* 4H-carborundum, Ca_Si defect, 4H polytype, charge -1, spin 1/2, on the quasi-cubic site of Si, about Cs symmetry, nucleus: C with 3 Si at 1.84 to 1.86 Å and 1 Ca at 2.23 Å, with the most spin: r²SCAN on HSE06 geometries Voronoi atomic spin population ρ 0.586 electrons
* (10-10) face of beta-Si3N4 carrying 4.5 NH2 and 4.5 NH groups per square nanometer, etch step (*N)3SiF + HF(g) → (*N)2SiF2 + *NH (HF breaking the Si-N back bond), 1.32 nm² surface cell: HSE06-D3(BJ)//r²SCAN+rVV10 with a ωB97M-V cluster correction (remark: not checked against measurements) ΔE_ads prior to reaction (< 0 when bound) -0.91 eV, product energy relative to the separated reactants -0.36 eV
* N adsorbed on clean InP(110), coverage 2.7 nm⁻², removal of one surface atom as In(g), 1.47 nm² surface cell: rev-vdW-DF2//r²SCAN+rVV10 (remark: not checked against measurements; a rebuilt layer, which a real surface needn't reach; an upper bound) energy of removal at the most favourable site found, using surface ligands where any are needed 3.83 eV
* wurtzite gallium(III) nitride (P6_3mc), Al_Ga defect, C3v-symmetric defect, net charge 0: DFT-r2SCAN ⟨d(Al–N)⟩ over 4 N neighbors of the defect Al 1.893 Å, net spin magnetic moment 0 μ_B
* ScH2Br + H2 → ScH3 + HBr (gas-phase protonolysis): collision-limit rate theory on r²SCAN-D4//ωB97X-D3(BJ) (remark: the same calculation in ωB97M-V missed its lab check on rates; no saddle was found, and the real rate may be far lower) upper bound on log10(k∞/cm³ molecule⁻¹ s⁻¹) at 100 °C -41.1, upper bound on log10(k∞/cm³ molecule⁻¹ s⁻¹) at 200 °C -34.3, upper bound on log10(k∞/cm³ molecule⁻¹ s⁻¹) at 300 °C -29.8, upper bound on log10(k∞/cm³ molecule⁻¹ s⁻¹) at 400 °C -26.7
* Pt(CH3)2(cod) + SiH2Cl2 → Pt(SiHCl2)(CH3)(cod) + CH4 in the gas phase (cod = 1,5-cyclooctadiene), cod: 1,5-cyclooctadiene: transition-state theory with Eckart tunneling on PBE0-D3(BJ)//ωB97X-D3(BJ) (remark: not checked against measurements) log₁₀ of the second-order rate constant (cm³ molecule⁻¹ s⁻¹) in the infinite-pressure limit at 100 °C -21.7, log₁₀ of the second-order rate constant (cm³ molecule⁻¹ s⁻¹) in the infinite-pressure limit at 200 °C -20.5, log₁₀ of the second-order rate constant (cm³ molecule⁻¹ s⁻¹) in the infinite-pressure limit at 300 °C -19.7, log₁₀ of the second-order rate constant (cm³ molecule⁻¹ s⁻¹) in the infinite-pressure limit at 400 °C -19.1
* dissociation of adsorbed SiBrI3 into adsorbed SiBrI2 and adsorbed I on the Si-terminated (021) surface of ZrSi2 (c < a < b setting): rev-vdW-DF2 (remark: not checked against measurements; an adsorbed state has a lower form, perhaps behind a barrier) energy of reaction with all species adsorbed separately -1.75 eV
* zinc-blende GaP (F-43m), N on P's site next to interstitial H, charge +1, C3v symmetry, local vibrational mode: the 2nd highest of 4, a bend or wag of H across its bond to N, 2-fold degenerate: PBEsol at r²SCAN's lattice harmonic vibrational frequency (64-site supercell, single k-point) 842 cm⁻¹
* fluorinated wurtzite ZnO(10-10), with 11.9 F per nm², C atom (in C5HF6O2; bonded to O and 2 C; one of 2 alike) of reacted hexafluoroacetylacetone (enol) (split into C5HF6O2 (on Zn) and H (on O)), coverage 0.75 per nm²: r²SCAN ΔSCF on r²SCAN+rVV10 geometries (remark: its lab check passed, but had no case like this; the surface is metastable, as it has a lower form; other products may be lower; less sure, as electrons probably drifted into a level that the hole pulls down) C 1s core ionization energy (relative to the vacuum level of the surface with no adsorbate, calibrated using one experimental peak) 293.64 eV
* tetragonal (P42/nmc) Hf0.5Zr0.5O2 co-doped with 6.25 at.% Zn and 6.25 at.% W (cation basis), fully relaxed Hf14Zr14Zn2W2O64 supercell, one special quasi-random structure: r²SCAN+rVV10 (remark: this method missed its lab check) energy referenced to the polar Pca21 structure 26.1 meV per formula unit
* V_O near an interface of Hf0.5Zr0.5O2/SiO2/Si(001), 2.1 Å into the amorphous SiO2 from interface 2, the first interface of SiO2 with Hf0.5Zr0.5O2, at a site bonded to 2 Si: DFT-HSE06 (remark: one site in one model; a metastable level; includes a wider rearrangement of the stack; not converged with the cell's size; this method missed its lab check) offset ΔQ of the potential energy minima in the configuration coordinate diagram, +2/+1 3.8 amu^½ Å
* additional O atom in a-W39Si23N38, in one cell, at the highest saddle of the easiest endless path, with nearby atoms Si 1.70, Si 1.76, Si 1.83, W 2.42 Å away, without zero-point energy: RPBE on rescaled r²SCAN geometries (remark: not checked against measurements; a site's energy may be too low, if the glass itself settled; a cell of the glass isn't fully settled; the settled glass's own saddles weren't calculated, which makes the barrier unsure; a most stable site has a host atom moved to another place, and a lower one may have been missed; a lower path may have been missed; for H in metallic glasses such barriers are mostly above the measured ones; a learned potential made the glass) activation energy of the diffusion coefficient 3.48 eV
* gas-phase electron-impact dissociative ionization e + HfF4(OH2) → HfF4⁺ + H2O + 2e: CCSD(T)//ωB97X-D3(BJ) (remark: not checked against measurements) thermodynamic threshold (T = 0 K) 15.08 eV
* (001)-(2×1) surface of Ge, clean away from the reaction site, reaction F* + H* → HF(g) (recombinative desorption) at neighbouring atoms of two dimers in one row (Ge-F and Sn-H), 2.56 nm² surface cell: transition-state theory on HSE06-D3(BJ)//r²SCAN+rVV10 (remark: r2SCAN+rVV10 missed its lab check on barriers) log10[k(300 °C)/s⁻¹] 0.7, log10[k(400 °C)/s⁻¹] 2.5, log10[k(500 °C)/s⁻¹] 3.8
* alpha-quartz silicon dioxide, S_O-S_O pair, charge +1, spin 1/2, about C2 symmetry, nucleus: S with 2 Si at 2.13 to 2.15 Å, part of the defect and with the most spin, mean of 2 alike: DFT-HSE06 (remark: the isotropic part lacks core polarization) ³³S HFC tensor principal component (smallest in magnitude) 17.6 MHz, ³³S HFC tensor principal component (intermediate in magnitude) 18.6 MHz, largest-magnitude principal value of the ³³S hyperfine tensor 158 MHz
* regular Al-O bond near the interface of SiO2-covered polar Al0.25Ga0.75N faces, 0.1 Å into the amorphous SiO2 from interface 1, the metal face, (0001), of Al0.25Ga0.75N against SiO2, total charge 0, reaction: Al-O + H2 → Al-H + H-O: HISS (remark: one path at one site in one model; not checked against measurements) relative energy of the transition state (zero: separated neutral site and H2 gas molecule) 0.66 eV, energy of the final state with respect to the neutral site plus free H2 0.50 eV